compound	system	functional	remark	result
the reaction Al(CH3)3* → Al(CH3)2* + CH3* on Ru(10-15) precovered with 7.4 CH3 per nm²	1.35 nm² cell	rev-vdW-DF2	this method missed its lab check on clean surfaces' barriers; the layer rearranges into a higher form than its reference, and a lower one may exist; any barrier to entering the layer is left out	TS energy vs. gas-phase reactant -0.96 eV
reaction MoCp(CO)2(NO)* → Mo(CO)2(NO)* + (Cp)* on Mo(110) precovered with 9.1 CO per nm²	1.75 nm² cell	rev-vdW-DF2	this method missed its lab check on clean surfaces' barriers; a lower path may have been missed; any barrier to entering the layer is left out; only an estimate, as no saddle converged	TS energy vs. gas-phase reactant -0.35 eV
reaction Ni(CH2CHCH2)(Cp)* → Ni(CH2CHCH)(Cp)* + H* on Ni/Si-terminated NiSi(111) precovered with 2.6 N(CH3)2 per nm²	1.16 nm² cell	optB88-vdW//rev-vdW-DF2	the same calculation in rev-vdW-DF2 missed its lab check on clean surfaces' barriers; the layer rearranges into a higher form than its reference, and a lower one may exist; the barrier may be too low, as DFT didn't follow the whole path; any barrier to entering the layer is left out	TS energy vs. gas-phase reactant -0.19 eV
transfer of one hydrogen atom from CH3CH2I* to the surface, leaving CH2CH2I*, on Rh(111) initially covered with 1.9 EtCp groups/nm²	1.57 nm² cell	rev-vdW-DF2	this method missed its lab check on clean surfaces' barriers; the barrier may be too high, as the path starts above the reactants' lowest state; any barrier to entering the layer is left out; only an estimate, as no saddle converged; a reactant or product has no intact minimum; further bonds break past the saddle	TS energy vs. gas-phase reactant -0.14 eV
reaction IrCp(CO)2* → Ir(CO)2* + (Cp)* on Ir(211) precovered with 5.5 H per nm²	1.82 nm² cell	RPBE//rev-vdW-DF2	the saddle is mainly another motion than the bond's breaking	TS energy vs. gas-phase reactant -1.08 eV
the reaction Ru(dmbd)(CO)3* → Ru(CH3C(CH2)C(CH2)CH2)(CO)3* + H* on Al-terminated RuAl(100) precovered with 1.2 dmbd per nm²	1.61 nm² cell, dmbd: 2,3-dimethylbutadiene	optB88-vdW//rev-vdW-DF2	the same calculation in rev-vdW-DF2 missed its lab check on clean surfaces' barriers; the barrier may be far too high, as the path may not begin at the reactant's lowest pose; any barrier to entering the layer is left out	TS energy vs. gas-phase reactant -0.04 eV
surface reaction SiHCl3_ad → SiCl3_ad + H_ad on Si-terminated MoSi2(112) (tetragonal phase) in the presence of 16.9 coadsorbed F per nm²	1.24 nm² cell	RPBE//rev-vdW-DF2	the layer has a lower arrangement that the search missed; the surface itself rearranges; the layer rearranges into a higher form than its reference, and a lower one may exist; may include a further rebuilding of the surface; further bonds break past the saddle	TS energy vs. gas-phase reactant 4.36 eV; change in apparent activation energy relative to the clean surface, both measured from the gas phase 3.46 eV